DFT results

With DD-PBE0 on HSE06 geometries, we obtain for the Ta–Mg complex (Ta(Zr)–Mg(Zr)) in monoclinic ZrO2 (P21/c) (charge 0, spin 1/2, about C1 symmetry, nucleus: O with 2 Zr at 2.02 Å and 1 Mg at 2.12 Å, 2.73 Å from the atom with the most spin) (remark: this charge is never the stable one) an isotropic ¹⁷O hyperfine coupling a of -5.89 MHz, an axial ¹⁷O hyperfine coupling b (A∥ = a + 2b) of -6.56 MHz, a quadrupole coupling eQVzz/h of ¹⁷O of 1.10 MHz and a net spin on the atom (in its Voronoi cell) of 0.037 electrons.

With DD-PBE0 on HSE06 geometries, we obtain for the Ge–Ge complex (Ge(Al)–Ge(Al)) in sapphire (Al2O3) (charge -1, spin 1/2, about C1 symmetry, nucleus: O with 3 Al at 1.85 to 1.98 Å and 1 Ge at 2.14 Å, 2.14 Å from the atom with the most spin) (remark: this charge is never the stable one) an isotropic ¹⁷O hyperfine coupling a of -42.5 MHz, an axial ¹⁷O hyperfine coupling b (A∥ = a + 2b) of -8.22 MHz, a quadrupole coupling eQVzz/h of ¹⁷O of 2.33 MHz and a net spin on the atom (in its Voronoi cell) of 0.049 electrons.

Calculations on the vacancy–Nb complex (v(O)–Nb(Hf)) in monoclinic HfO2 (P21/c) (charge +2, spin 1/2, on the O site with 3 Hf at a mean 2.08 Å, about C1 symmetry, nucleus: O with 3 Hf at 2.17 to 2.24 Å and 1 Nb at 2.18 Å, 2.18 Å from the atom with the most spin) with HSE06 hybrid DFT yield an isotropic ¹⁷O hyperfine coupling a of -6.80 MHz, an axial ¹⁷O hyperfine coupling b (A∥ = a + 2b) of -2.31 MHz, a quadrupole coupling eQVzz/h of ¹⁷O of 0.56 MHz, a field-gradient asymmetry η of 0.75, a net spin on the atom (in its Voronoi cell) of 0.018 electrons and a net s spin on the atom (in its PAW sphere) of 0.001 electrons.

Calculations on Rh on Hf's site in HfZrO4 (Pc) (polar orthorhombic phase, Hf and Zr in alternate (001) planes, charge 0, spin 1/2, about C1 symmetry, nucleus: O with 1 Rh at 1.98 Å, 1 Zr at 2.21 Å and 1 Hf at 2.22 Å, 1.98 Å from the atom with the most spin) with HSE06 hybrid DFT yield an isotropic ¹⁷O hyperfine coupling a of -9.00 MHz, an axial ¹⁷O hyperfine coupling b (A∥ = a + 2b) of -17.5 MHz, a quadrupole coupling eQVzz/h of ¹⁷O of -5.88 MHz, a field-gradient asymmetry η of 0.70, a net spin on the atom (in its Voronoi cell) of 0.097 electrons and a net s spin on the atom (in its PAW sphere) of 0.002 electrons.